Computed values

* migration of P atoms through the bulk copper lattice: DFT-PBEsol (remark: the same calculation in r2SCAN missed its lab check) energy of the substitutional P above the most stable state of P there 0.00 eV, energy of the pair of substitutional P and a vacancy on Cu sites above the most stable state of P there 1.01 eV, energy of the P interstitial or interstitialcy above the most stable state of P there 2.41 eV
* P diffusion along the (21-31) twin boundary in hcp Ru: RPBE (remark: the same calculation in r2SCAN missed its lab check) energy of the substitutional P above the most stable state of P there 0.21 eV, energy of the pair of substitutional P and a vacancy on Ru sites above the most stable state of P there 1.32 eV, energy of the P interstitial or interstitialcy above the most stable state of P there 0.00 eV